Calculations on the recoil ejection of SiH from the surface of H-terminated Si(111) (one H per surface Si atom) (kick along the outward normal to the group SiH as a whole, which has 3 Si-Si bonds to the surface and whose Si lies 1.50 Å below the highest atom, 1.15 nm² cell at 0 K, one trajectory after a recoil of 8.74 eV) with r2SCAN molecular dynamics yield a restoring force on SiH at 7.2 fs of 3.65 eV/Å, a restoring force on SiH at 15.06 fs of 5.20 eV/Å, a restoring force on SiH at 25.26 fs of 4.63 eV/Å, a restoring force on SiH at 37.77 fs of 1.81 eV/Å, a restoring force on SiH at 56.36 fs of 1.01 eV/Å and a restoring force on SiH at 79.9 fs of 0.53 eV/Å.